Simulation summary

1. Rh (rhodium) (Fm-3m), (111) cleavage through a layer of substitutional Cu on Rh sites, copper sheet concentration 4.0/nm², equivalent to 1 in every 4 primitive planar cells, neutral supercell, split at an interlayer distance of 2.19 Å: PBEsol on rescaled r2SCAN geometries (remark: not checked against measurements; may be of another magnetic state) change in rigid work of separation per Cu atom relative to the pure crystal -0.35 eV, peak cohesive stress in unrelaxed cleavage, approximated by the stress at r2SCAN's peak-stress opening 35.3 GPa, relative change in maximum cleavage stress with respect to the pristine crystal, estimated at the separation where the r²SCAN traction peaks -6.7 %